Calculated properties

We ran PBEsol on HSE06 geometries on the Si-Ga pair (Si_As–Ga_As) in ZB GaAs (charge +1, spin 1, about Cs symmetry, nucleus: As with 4 Ga at 2.42 to 2.47 Å, 4.03 Å from the atom with the most spin, mean of 2 alike) (remark: the ground state is unsure; a mean over unlike nuclei or directions; not a gapped ground state in this method; the isotropic part lacks core polarization; in a test radical the isotropic part was over 25% off the all-electron value) and found that its isotropic ⁷⁵As hyperfine coupling a is 9.03 MHz and its axial ⁷⁵As hyperfine coupling b (A∥ = a + 2b) is 9.67 MHz.